Computed values

DFT (r2SCAN) run on Rh4TiMg3 (R-3m, rhombohedral) finished: wavelength of the reflectance dip = 410 nm, reflectance at the dip = 52 %
r2SCAN+rVV10 run on C12H8Cl3NO2S (P-1) finished: electric field gradient (EFG) V_zz at nitrogen nuclei = -9.44 ×10²¹ V/m², η_Q(N) = 0.37, abs(C_Q) for N = 4.67 MHz, highest pure quadrupole resonance frequency of nitrogen = 3.93 MHz, electric field gradient (EFG) V_zz at sulfur nuclei = 5.07 ×10²¹ V/m², η_Q(S) = 0.23